Computed values

| Crystal | Space group | Case | Method | Remark | Result |
|---|---|---|---|---|---|
| ScIn3O6 | No. 146 | - | PBEsol | - | electron effective mass 0.27 electron masses |
| ordered Ga0.5Al0.5As | No. 11 | - | r2SCAN-L | - | volume 23.5 Å³ per atom |
| Ra2LaSbO6 | No. 148 | -0.75% uniaxial strain along [11-20] | PBEsol | - | mean electronic relative permittivity 4.475; long-wavelength refractive index (mean over directions) 2.115 |
| In3As2Sb | No. 157 | - | PET-OMat-S (machine-learned potential) | - | elastic constant C44 18.25 GPa; Poisson's ratio (Hill average) 0.274; Vickers hardness (empirical estimate) 3.305 GPa; longitudinal speed of sound in a polycrystal 3.624 km/s; transverse speed of sound in a polycrystal 2.024 km/s; elastic Debye temperature 211.5 K |
| GaAl2P2As | No. 119 | +4.5% uniaxial strain along [110] | r2SCAN | - | mean transverse strain -1.322 % |
| CuIn3Sb2Te2 | No. 115 | - | PBEsol | without LO-TO splitting | highest zone-center phonon 182 cm⁻¹ |
| PdNi2Ga | P4/mmm | - | PBEsol | without LO-TO splitting | highest zone-center phonon 267 cm⁻¹ |
| ordered Ba0.5Sr0.5In0.5Ga0.5Al | No. 44 | - | PBEsol | - | formation energy -0.38 eV per atom |
| Ba2N2Br | No. 15 | - | BEEF-vdW | - | volume 26.0 Å³ per atom |
| Ga2SSe2 | No. 44 | - | PBEsol | without LO-TO splitting | highest zone-center phonon 376 cm⁻¹ |
| Zr3CuAu5Al3 | No. 44 | - | r2SCAN | - | volume 17.5 Å³ per atom |
| NaBeP | No. 187 | - | PBEsol | - | lowest optical phonon at the zone centre (negative if imaginary) 148.6 cm⁻¹; mean electronic relative permittivity 7.121; long-wavelength refractive index (mean over directions) 2.668 |
| CdZnSe2 | I-42d | - | MACE-MPA-0+D3(BJ) (machine-learned potential) | - | formation energy -0.63 eV per atom |
| ordered ZnS0.4Te0.6 | No. 119 | - | SCAN+rVV10 | - | volume 24.2 Å³ per atom |
| V2MoSi | Ama2 | - | r2SCAN+SOC | doubtful: the average over energy may be far from the value at the Fermi level itself, and can even change the other way | density of states within about 0.2 eV of the Fermi level 0.695 states/eV per atom |
| Hf4Al2CF | No. 164 | - | PBEsol | - | lowest optical phonon at the zone centre (negative if imaginary) 49.74 cm⁻¹ |